Calculated properties

| Crystal | Symmetry | Case | Method | Remark | Result |
|---|---|---|---|---|---|
| monoclinic hafnia | P21/c | Hf monovacancy (V_Hf), charge -4, atom: O with 2 Hf at 1.93 to 1.99 Å, 2.1 Å from the defect | PBEsol ΔSCF on r2SCAN geometries | such values missed their lab check | oxygen 1s core-electron binding energy minus its value at the same site in the defect-free lattice -1.74 eV; O 1s BE shift referenced to the mean over O sites in the pristine host -1.98 eV |
| anatase TiO2 with 1 Mg for Ti and 1 interstitial Mg in 16 formula units | - | lowest arrangement found, stress-free, space group Pmm2, the ideal anatase cell's axes a ≤ b | DFT-LDA | the same calculation in PBEsol on the r2SCAN+rVV10 structure missed its lab check | ε∞ along a 6.54; optical dielectric constant along the b axis 6.38; ε^∞_cc 5.93 |
| gaseous RhF | - | - | ωB97M(2)//PBE0-D3(BJ) | spin-orbit coupling is treated only roughly; the program warned about an electronic state | triplet → BS singlet spin-state energy ΔE 18.4 kJ/mol |
| aqueous [CrO3(O2)]²⁻ | - | tetrahedral, singlet, ligand bound by 1 O; ligand, in any protonation state: peroxide | ωB97M-V/SMD//B3LYP-D4 with no outer waters | - | q_IAO(Cr) 1.39 e; partial charge of the coordinated O2 group in the intrinsic atomic orbital basis -1.18 e; average oxo ligand charge (IAO) -0.74 e |
| gas-phase reaction Al(N(CH3)2)2(dmap) → Al(N(CH3)2)(dmap) + N(CH3)2 | - | dmap: 1-dimethylamino-2-propoxide | CCSD(T)//PBE0-D3(BJ) | not checked against measurements | reaction enthalpy ΔrH at T = 298 K 399.3 kJ/mol |
| amorphous InGaZnO4 (cooled at 270 K/ps) | - | Ga atom (bonded to 4 O at 1.84 to 1.91 Å), defect-free, quenched sample 3 | LAK on r2SCAN geometries | such values missed their lab check; a learned potential made the glass | ⁷¹Ga quadrupolar coupling constant C_Q 13.3 MHz |
| elementary step SiH4* → SiH3* + H* on Si-covered Ru(0001) with 11.8 preadsorbed Si atoms per nm² | - | 1.02 nm² cell | r2SCAN+rVV10//rev-vdW-DF2 | not checked against measurements; an adsorbed state may be short-lived; the surface itself rearranges; the layer rearranges into a lower form than its reference; the layer has a lower arrangement that the search missed | ΔEr (each adsorbed species calculated separately) -1.79 eV |
| reaction H2* → 2 H* on Ni/Si-terminated NiSi(111) precovered with 10.4 Si per nm² | - | 1.16 nm² cell | harmonic transition-state theory on optB88-vdW//rev-vdW-DF2 | the same calculation in rev-vdW-DF2 missed its lab check on clean surfaces' barriers | log10(k1/s⁻¹), forward step, T = 200 °C 5.8; log10(k1/s⁻¹), forward step, T = 300 °C 6.5; log10(k1/s⁻¹), forward step, T = 400 °C 7.0; log10 of the reverse rate constant in s⁻¹ at 300 °C, per site at unit coverages -1.3; log10 of the fraction of gas-phase collisions with the surface that lead to reaction at 300 °C -4.9 |